First-principles data

PBE0-D3(BJ)/SMD//B3LYP-D4 with no outer waters gives the aqueous conversion of [Zn(C2H8N2)(OH)(H2O)2]⁺ (distorted trigonal bipyramidal, singlet, ligand bound by 2 amine N) to [Zn(C2H8N2)(OH)(H2O)]⁺ (tetrahedral, singlet, ligand bound by 2 amine N) (balanced by liquid water; ligand, in any protonation state: ethylenediamine) (remark: not checked against measurements) a standard Gibbs free energy change at 25 °C of -9.6 kJ mol⁻¹.
PBE0-D3(BJ)/SMD//B3LYP-D4 with no outer waters gives the aqueous conversion of [Cu(CH5N)(H2O)5]²⁺ (octahedral, doublet, ligand bound by 1 amine N) to [Cu(CH5N)(H2O)4]²⁺ (square pyramidal, doublet, ligand bound by 1 amine N) (balanced by liquid water; ligand, in any protonation state: methylamine) (remark: not checked against measurements) a standard Gibbs free energy change at 25 °C of 1.6 kJ mol⁻¹.
PBE0-D3(BJ)/SMD//B3LYP-D4 with no outer waters predicts that the aqueous conversion of [RuF2(OH)3(H2O)]²⁻ (octahedral, doublet) to [RuF2(OH)3]²⁻ (square pyramidal, quartet) (liquid water as the balancing species) (remark: not checked against measurements) has a standard Gibbs free energy change at 25 °C of 23.4 kJ mol⁻¹.
PBE0-D3(BJ)/SMD//B3LYP-D4 with no outer waters predicts that the aqueous conversion of [MoOCl2(OH)2(H2O)]⁻ (distorted octahedral, doublet) to [MoOCl2(OH)2]⁻ (trigonal bipyramidal, doublet) (liquid water as the balancing species) (remark: not checked against measurements) has a standard Gibbs free energy change at 25 °C of -10.6 kJ mol⁻¹.
LC-ωPBE-D3(BJ)/SMD//B3LYP-D4 with no outer waters gives the aqueous conversion of [Ti(OH)4(H2O)2] (distorted octahedral, singlet) to [Ti(OH)4] (tetrahedral, singlet) (liquid water as the balancing species) (remark: not checked against measurements) a standard Gibbs free energy change at 25 °C of -33.4 kJ mol⁻¹.
PBE0-D3(BJ)/SMD//B3LYP-D4 with no outer waters gives the aqueous conversion of [Hg(C3H4N2)(H2O)5]²⁺ (distorted octahedral, singlet, ligand bound by 1 ring N, protonated at ring N) to [Hg(C3H4N2)(H2O)4]²⁺ (square pyramidal, singlet, ligand bound by 1 ring N, protonated at ring N) (balanced by liquid water; ligand, in any protonation state: pyrazole) (remark: not checked against measurements) a standard Gibbs free energy change at 25 °C of -8.5 kJ mol⁻¹.
r2SCAN-D4/SMD//B3LYP-D4 with no outer waters gives the aqueous conversion of [Ce(O2)(H2O)6]²⁺ (distorted dodecahedral, singlet, ligand bound by 2 O) to [Ce(O2)(H2O)7]²⁺ (tricapped trigonal prismatic, singlet, ligand bound by 2 O) (balanced by liquid water; ligand, in any protonation state: peroxide) (remark: not checked against measurements; a structure keeps a stray imaginary mode) a standard Gibbs free energy change at 25 °C of 1.6 kJ mol⁻¹.
ωB97M-V/SMD//B3LYP-D4 with no outer waters gives the aqueous conversion of [B(HPO4)(OH)2]⁻ (trigonal planar, singlet, ligand bound by 1 phosphoryl O, protonated at phosphoryl O) to [B(H2PO4)(OH)3]⁻ (tetrahedral, singlet, ligand bound by 1 phosphoryl O, protonated at phosphoryl O ×2) (balanced by liquid water; ligand, in any protonation state: phosphate) (remark: not checked against measurements) a standard Gibbs free energy change at 25 °C of 19.4 kJ mol⁻¹.
PBE0-D3(BJ)/SMD//B3LYP-D4 with no outer waters predicts that the aqueous conversion of [Ga(C2H4NO2)(H2O)4]²⁺ (octahedral, singlet, ligand bound by 1 O on N and 1 carbonyl O, protonated at amide N) to [Ga(C2H5NO2)(OH)(H2O)4]²⁺ (octahedral, singlet, ligand bound by 1 carbonyl O, protonated at O on N and amide N) (balanced by liquid water; ligand, in any protonation state: acetohydroxamate) (remark: not checked against measurements) has a standard Gibbs free energy change at 25 °C of 29.8 kJ mol⁻¹.
r2SCAN-D4/SMD//B3LYP-D4 with no outer waters gives the aqueous conversion of [Zr(H3SiO4)(OH)(H2O)6]²⁺ (dodecahedral, singlet, ligand bound by 1 O, protonated at O ×3) to [Zr(H3SiO4)(OH)(H2O)4]²⁺ (octahedral, singlet, ligand bound by 1 O, protonated at O ×3) (balanced by liquid water; ligand, in any protonation state: silicate) (remark: not checked against measurements) a standard Gibbs free energy change at 25 °C of -4.0 kJ mol⁻¹.
PBE0-D3(BJ)/SMD//B3LYP-D4 with no outer waters predicts that the aqueous conversion of [Al(C6H16NO3)(OH)(H2O)4]³⁺ (octahedral, singlet, ligand bound by 1 alcohol OH, protonated at alcohol O ×2, amine N and coordinated alcohol O) to [Al(C6H15NO3)(H2O)5]³⁺ (octahedral, singlet, ligand bound by 1 alcohol O, protonated at alcohol O ×2 and amine N) (balanced by liquid water; ligand, in any protonation state: triethanolamine) (remark: not checked against measurements) has a standard Gibbs free energy change at 25 °C of 18.8 kJ mol⁻¹.
LC-ωPBE-D3(BJ)/SMD//B3LYP-D4 with no outer waters predicts that the aqueous conversion of [YF3(H2O)4] (capped octahedral, singlet) to [YF3(H2O)3] (octahedral, singlet) (liquid water as the balancing species) (remark: not checked against measurements) has a standard Gibbs free energy change at 25 °C of -8.8 kJ mol⁻¹.
LC-ωPBE-D3(BJ)/SMD//B3LYP-D4 with no outer waters gives the aqueous conversion of [MoOCl2(OH)(H2O)2] (distorted octahedral, doublet) to [MoOCl2(OH)(H2O)] (trigonal bipyramidal, doublet) (liquid water as the balancing species) (remark: not checked against measurements) a standard Gibbs free energy change at 25 °C of 1.4 kJ mol⁻¹.
r2SCAN-D4/SMD//B3LYP-D4 with no outer waters predicts that the aqueous conversion of [In(C3H3NS)(H2O)5]³⁺ (octahedral, singlet, ligand bound by 1 ring N) to [In(C3H3NS)(H2O)6]³⁺ (pentagonal bipyramidal, singlet, ligand bound by 1 ring N) (balanced by liquid water; ligand, in any protonation state: thiazole) (remark: not checked against measurements) has a standard Gibbs free energy change at 25 °C of 13.7 kJ mol⁻¹.
ωB97M-V/SMD//B3LYP-D4 with 12 explicit outer waters and a learned potential's vibrations gives the aqueous conversion of [Co(C2H7NO)2(H2O)2]²⁺ (octahedral, quartet, ligand bound by 2 alcohol OH and 2 amine N, protonated at coordinated alcohol O ×2) to [Co(C2H7NO)2(H2O)3]²⁺ (octahedral, quartet, ligand bound by 1 alcohol OH and 2 amine N, protonated at alcohol O and coordinated alcohol O) (balanced by liquid water; ligand, in any protonation state: ethanolamine) (remark: not checked against measurements; unsure by about 10 kJ/mol) a standard Gibbs free energy change at 25 °C of 16.0 kJ mol⁻¹.
r2SCAN-D4/SMD//B3LYP-D4 with no outer waters gives the aqueous conversion of [Zn(C4H5NO4)(H2O)3] (octahedral, singlet, ligand bound by 1 amine N and 2 carboxyl O) to [Zn(C4H5NO4)(H2O)4] (octahedral, singlet, ligand bound by 1 amine N and 1 carboxyl O) (balanced by liquid water; ligand, in any protonation state: iminodiacetate) (remark: not checked against measurements) a standard Gibbs free energy change at 25 °C of 28.3 kJ mol⁻¹.